Calculated properties

| crystal | system | theory | remark | result |
|---|---|---|---|---|
| amorphous Y2Si2O7 network | one N2 molecule, at one cell's bottleneck, in a ring of 2 Y, 3 Si and 5 O atoms, centred 1.74 Å from the nearest atom of the undisturbed glass, closest contact N to O 2.35 Å | r2SCAN+rVV10 | not checked against measurements; a learned potential made the glass; bonds of the glass change; a lower path may be missing | percolation barrier for permeation through the glass, measured from the free gas 3.77 eV; migration energy E_m (deepest site to the peak of the lowest-barrier path across the glass) 3.55 eV; permeation-barrier zero-point correction ΔE_ZPE 0.07 eV |
| amorphous CaMgSi2O6 | one N2 molecule, at one cell's bottleneck, in a ring of 1 Ca, 1 Mg, 3 Si and 5 O atoms, centred 1.49 Å from the nearest atom of the undisturbed glass, closest contact N to O 2.34 Å | rev-vdW-DF2 on r2SCAN+rVV10 geometries | not checked against measurements; a learned potential made the glass; bonds of the glass change; a lower path may be missing | percolation barrier for permeation through the glass, measured from the free gas 3.20 eV; migration energy E_m (deepest site to the peak of the lowest-barrier path across the glass) 2.53 eV |
| amorphous SnO2 | one He atom | PBE0-D3(BJ) on r2SCAN+rVV10 geometries | not checked against measurements; a learned potential made the glass | overall permeation barrier along the optimal minimum-energy path (MEP) through the glass, referenced to the isolated gas species (5-cell median) 1.72 eV; median diffusion activation energy E_D (5 cells, maximum along the most favourable pathway through the glass, measured from the most stable site) 1.32 eV |
| amorphous Zr2Al2O7 network | one N2 molecule | PBE0-D3(BJ) on r2SCAN+rVV10 geometries | not checked against measurements; a learned potential made the glass; for the intact gas, which may also react with the glass; in some cells the gas is partly an ion, which semilocal DFT favours, or one of the path's saddles is unconfirmed, so the barrier may be too low, or a lower path may be missing, or the barrier is only a lower bound for its path | overall permeation barrier along the optimal minimum-energy path (MEP) through the glass, referenced to the isolated gas species (5-cell median) 5.11 eV; median diffusion activation energy E_D (5 cells, maximum along the most favourable pathway through the glass, measured from the most stable site) 3.75 eV |